gaseous Ru(EtCp)Et(CO)2, name: dicarbonyl(ethyl)(ethylcyclopentadienyl)ruthenium by B2GP-PLYP-D3(BJ)//ωB97X-D3(BJ) (remark: not checked against measurements; an electronic state is unsure) → first vertical ionization energy 8.23 eV
gaseous BH(AsH3), name: (arsine)hydridoboron by B2GP-PLYP-D3(BJ)//ωB97X-D3(BJ) (remark: not checked against measurements; a ground state's spin is unsure; a species has a lower, rearranged form; the neutral has a lower form) → first vertical ionization energy 6.93 eV, adiabatic ionization energy (rearranged cation) 6.22 eV, adiabatic electron affinity (anion optimises to a rearranged structure) 3.74 eV
gaseous In(allyl)3, name: tris(allyl)indium by B2GP-PLYP-D3(BJ)//ωB97X-D3(BJ) (remark: not checked against measurements) → first vertical ionization energy 7.69 eV, adiabatic ionization energy 6.99 eV, vertical electron affinity (VEA) 0.11 eV, adiabatic electron affinity 0.97 eV, vertical detachment energy of the anion 1.47 eV
gaseous SeCl(OMe), name: chloro(methoxo)selenium by r²SCAN-D4//ωB97X-D3(BJ) (remark: not checked against measurements) → first vertical ionization energy 8.79 eV, adiabatic ionization energy 8.50 eV, vertical electron affinity (VEA) 0.23 eV, adiabatic electron affinity 1.83 eV, vertical detachment energy of the anion 3.21 eV
gaseous MoCp(allyl)(CO)2, name: (allyl)dicarbonyl(cyclopentadienyl)molybdenum by PBE0-D3(BJ)//ωB97X-D3(BJ) (remark: not checked against measurements) → first vertical ionization energy 7.10 eV, adiabatic ionization energy 6.81 eV, adiabatic electron affinity (anion optimises to a rearranged structure) 0.27 eV, vertical electron detachment energy of the rearranged anion 2.36 eV
gaseous SiF3(O2CH), name: trifluoro(formato)silane by B2GP-PLYP-D3(BJ)//ωB97X-D3(BJ) (remark: not checked against measurements) → first vertical ionization energy 12.08 eV, adiabatic ionization energy 11.36 eV, adiabatic electron affinity 0.36 eV, vertical detachment energy of the anion 2.59 eV
gaseous Ga(C5Me5), name: (pentamethylcyclopentadienyl)gallium by PBE0-D3(BJ)//ωB97X-D3(BJ) (remark: not checked against measurements) → first vertical ionization energy 7.61 eV
gaseous NiF(dmap), name: (1-dimethylamino-2-propoxo)fluoronickel by B2GP-PLYP-D3(BJ)//ωB97X-D3(BJ) (remark: not checked against measurements; an electronic state is unsure) → first vertical ionization energy 9.37 eV
gaseous CHI2, name: diiodomethyl radical by r²SCAN-D4//ωB97X-D3(BJ) (remark: not checked against measurements) → first vertical ionization energy 7.79 eV, vertical electron affinity (VEA) 0.72 eV, adiabatic electron affinity 1.79 eV, vertical detachment energy of the anion 2.55 eV
gaseous TeBr(NH2), name: amidobromotellurium by ωB97M-V//ωB97X-D3(BJ) (remark: not checked against measurements) → first vertical ionization energy 8.50 eV, adiabatic ionization energy 8.26 eV, vertical electron affinity (VEA) 0.34 eV, adiabatic electron affinity 1.58 eV, vertical detachment energy of the anion 2.72 eV
gaseous ReO3(OMe), name: methoxotrioxorhenium by PBE0-D3(BJ)//ωB97X-D3(BJ) (remark: not checked against measurements) → first vertical ionization energy 11.53 eV, adiabatic ionization energy 11.08 eV, vertical electron affinity (VEA) 0.82 eV, adiabatic electron affinity 1.41 eV, vertical detachment energy of the anion 2.22 eV
gaseous PH2(NCO), name: (isocyanato)phosphine by CCSD(T)//ωB97X-D3(BJ) (remark: not checked against measurements) → first vertical ionization energy 9.98 eV, adiabatic ionization energy 9.35 eV, AEA (anion consists of loosely bound fragments) 0.31 eV, vertical photodetachment energy of the anion (loosely associated fragments) 2.72 eV
gaseous ZnCl(NMe2), name: chloro(dimethylamido)zinc by B2GP-PLYP-D3(BJ)//ωB97X-D3(BJ) (remark: not checked against measurements) → first vertical ionization energy 8.10 eV, adiabatic ionization energy 7.91 eV, adiabatic electron affinity 0.55 eV, vertical detachment energy of the anion 1.79 eV
gaseous MoO2Et, name: ethyldioxomolybdenum by ωB97M-V//ωB97X-D3(BJ) (remark: not checked against measurements) → first vertical ionization energy 8.43 eV, adiabatic ionization energy 8.26 eV, vertical electron affinity (VEA) 1.33 eV, adiabatic electron affinity (anion optimises to a rearranged structure) 2.73 eV, vertical electron detachment energy of the rearranged anion 3.53 eV
gaseous ReH, name: rhenium monohydride by r²SCAN-D4//ωB97X-D3(BJ) (remark: not checked against measurements) → first vertical ionization energy 7.20 eV, adiabatic ionization energy 7.20 eV, vertical electron affinity (VEA) 0.77 eV, adiabatic electron affinity 0.85 eV
gaseous PtBr(CO), name: bromo(carbonyl)platinum by ωB97M-V//ωB97X-D3(BJ) (remark: not checked against measurements) → first vertical ionization energy 9.64 eV, adiabatic ionization energy 9.68 eV
gaseous RuCl2(CO), name: carbonyldichlororuthenium by CCSD(T)//ωB97X-D3(BJ) (remark: not checked against measurements) → first vertical ionization energy 9.50 eV, vertical electron affinity (VEA) 3.12 eV, adiabatic electron affinity 3.30 eV, vertical detachment energy of the anion 3.41 eV
gaseous PHBr, name: bromohydridophosphorus by CCSD(T)//ωB97X-D3(BJ) (remark: not checked against measurements) → first vertical ionization energy 8.97 eV, adiabatic ionization energy 8.89 eV, vertical electron affinity (VEA) 1.44 eV, adiabatic electron affinity 1.59 eV, vertical detachment energy of the anion 1.66 eV
gaseous TeO2Cl2, name: dichlorodioxotellurium by CCSD(T)//ωB97X-D3(BJ) (remark: not checked against measurements) → first vertical ionization energy 11.83 eV, adiabatic ionization energy 11.20 eV, vertical electron affinity (VEA) 2.04 eV, vertical detachment energy of the anion 5.42 eV
gaseous Ru(NMe2)2, name: bis(dimethylamido)ruthenium by ωB97M-V//ωB97X-D3(BJ) (remark: not checked against measurements) → first vertical ionization energy 6.59 eV, adiabatic ionization energy 6.40 eV, vertical electron affinity (VEA) 0.62 eV
gaseous B(PH3), name: (phosphine)boron by CCSD(T)//ωB97X-D3(BJ) (remark: not checked against measurements; a ground state's spin is unsure) → first vertical ionization energy 6.96 eV, adiabatic ionization energy 6.71 eV, vertical electron affinity (VEA) 0.38 eV, adiabatic electron affinity 0.69 eV
gaseous RuHCl, name: chlorohydridoruthenium by B2GP-PLYP-D3(BJ)//ωB97X-D3(BJ) (remark: not checked against measurements; a ground state's spin is unsure) → first vertical ionization energy 9.78 eV, adiabatic ionization energy 8.43 eV, vertical electron affinity (VEA) 2.19 eV, adiabatic electron affinity 2.29 eV
gaseous Mo(cod)(CO), name: carbonyl(1,5-cyclooctadiene)molybdenum by PBE0-D3(BJ)//ωB97X-D3(BJ) (remark: not checked against measurements) → first vertical ionization energy 6.12 eV, adiabatic ionization energy 5.75 eV, vertical electron affinity (VEA) 0.32 eV, adiabatic electron affinity 0.92 eV, vertical detachment energy of the anion 1.46 eV
gaseous FeH2, name: iron dihydride by ωB97M-V//ωB97X-D3(BJ) (remark: not checked against measurements) → first vertical ionization energy 10.05 eV, adiabatic ionization energy (rearranged cation) 7.61 eV, vertical electron affinity (VEA) 1.09 eV, adiabatic electron affinity 1.08 eV, vertical detachment energy of the anion 1.10 eV